First-principles data

According to DFT-PBEsol, a (11-20) slab of rhombohedral Ta2BP (R-3m) (film 6.7 angstroms in thickness) has an electronic DOS in a window of about ±0.2 eV centered on the Fermi energy of 0.518 states/eV per atom.
According to DFT-PBE, a (110) slab of cubic LiAg2Ge (Fm-3m) (film 11.4 angstroms in thickness) has an electronic DOS in a window of about ±0.2 eV centered on the Fermi energy of 0.218 states/eV per atom.
At the DFT (r2SCAN) level, a (001) slab of orthorhombic ordered Zr0.2Ti0.8N (Immm) (film 7.6 angstroms in thickness) shows an electronic DOS in a window of about ±0.2 eV centered on the Fermi energy of 0.512 states/eV per atom.
According to DFT-PBEsol, the (110) surface of GeNiSi (F-43m) (9.9 Å film) has an electronic DOS in a window of about ±0.2 eV centered on the Fermi energy of 0.355 states/eV per atom.
According to DFT-PBE, orthorhombic ordered W0.5Mo0.5 (Cmmm) has an electronic DOS in a window of about ±0.2 eV centered on the Fermi energy of 0.539 states/eV per atom and an avg. Fermi velocity v_F of 7.543 10⁵ m/s.
At the LDA (VWN) level, cubic ordered In0.5Ga0.5 (Pm-3m) shows an electronic DOS in a window of about ±0.2 eV centered on the Fermi energy of 0.406 states/eV per atom and an avg. Fermi velocity v_F of 14.31 10⁵ m/s.
At the DFT-PBE level, a (010) slab of orthorhombic Ni3AgZn4 (Cmmm) (film 6.0 angstroms in thickness) shows an electronic DOS in a window of about ±0.2 eV centered on the Fermi energy of 0.526 states/eV per atom.
According to DFT (r2SCAN), a (11-20) film of Ta2C (about 8 Å thick) has an electronic DOS in a window of about ±0.2 eV centered on the Fermi energy of 0.764 states/eV per atom.
At the DFT-PBE level, MoCoNiSi3 (R3m) shows an electronic DOS in a window of about ±0.2 eV centered on the Fermi energy of 0.641 states/eV per atom.
At the DFT-PBEsol level, Hf2TiCN2 (P3m1) shows an electronic DOS in a window of about ±0.2 eV centered on the Fermi energy of 0.297 states/eV per atom, a G_VRH of 184.6 GPa, an isotropic Young's modulus in the Voigt–Reuss–Hill (VRH) scheme of 450.7 GPa, a C11 of 504.2 GPa, a C12 of 134.8 GPa and a C13 of 165.9 GPa.
At the DFT-PBEsol level, a (11-20) slab of rhombohedral FePd (R-3m) (film 6.7 angstroms in thickness) shows an electronic DOS in a window of about ±0.2 eV centered on the Fermi energy of 0.921 states/eV per atom and a spin polarisation near the Fermi level of -62.96 %.
At the DFT-PBEsol level, a two-dimensional (2D) nanosheet of monoclinic MoReS2Se2 (Cm) (2-layer) shows an electronic DOS in a window of about ±0.2 eV centered on the Fermi energy of 0.430 states/eV per atom.